First-principles data

PBEsol on HSE06 geometries predicts that N on O's site next to a vacancy of Al in θ-Al2O3 (C2/m) (charge -2, spin 1, on the Al site with 4 O at a mean 1.77 Å and the O site with 3 Al at a mean 1.83 Å, about Cs symmetry, nucleus: Al with 6 O at 1.84 to 1.96 Å, part of the defect, 3.53 Å from the atom with the most spin) (remark: the isotropic part lacks core polarization) has a ²⁷Al isotropic hyperfine coupling constant of -0.23 MHz and a ²⁷Al anisotropic hyperfine constant b (A∥ = a + 2b) of 0.43 MHz.

PBEsol on HSE06 geometries gives a Li–Mg defect pair (Li_Al–Mg_Al) in 2H-AlN (charge 0, spin 3/2, about Cs symmetry, nucleus: Al with 4 N at 1.87 to 1.89 Å, 3.74 Å from the atom with the most spin, mean of 2 alike) (remark: the isotropic part lacks core polarization) a ²⁷Al isotropic hyperfine coupling constant of -6.73 MHz and a ²⁷Al anisotropic hyperfine constant b (A∥ = a + 2b) of 0.31 MHz.